First-principles data

Calculations on Ca₆S₅ (C2/m, no. 12) with PET-MAD-S 1.6+D3(BJ) (machine-learned potential) yield a bulk modulus B of 53 GPa.
Calculations on AlIn₆N₇ (I-4m2, no. 119) with PET-MAD-S 1.6 (machine-learned potential) yield a bulk modulus B of 147 GPa.
Calculations on Ga₂NiRh₃ (P-3m1, no. 164) with PET-OMat-S (machine-learned potential) yield a bulk modulus B of 195 GPa.
With PET-OMat-S (machine-learned potential), we obtain for MnHgSeTe (P3m1, no. 156) (remark: not the ground state) a bulk modulus B of 39 GPa.
With PET-OMat-S (machine-learned potential), we obtain for Al₄Co₃Ir (P4/mmm, no. 123) a bulk modulus B of 186 GPa.
Calculations on RhLiSe₂ (P-3m1, no. 164) with PET-OMat-S (machine-learned potential) yield a bulk modulus B of 55 GPa.
Calculations on Bi₆Ag₃Pt₂Ni (R-3, no. 148) with PET-OMat-S (machine-learned potential) yield a bulk modulus B of 68 GPa.
With PET-OMat-S (machine-learned potential), we obtain for AgCd2AlO4 (I-42m) a bulk modulus B of 100 GPa.